Ca2RhIr3 (R-3m)
functional: r²SCAN
DOS(EF) (with SOC): 0.88 per eV per atom
E_coh (SOC): 5.28 eV atom⁻¹

LaUBe26 (F432)
functional: r²SCAN
DOS(EF) (with SOC): 0.23 per eV per atom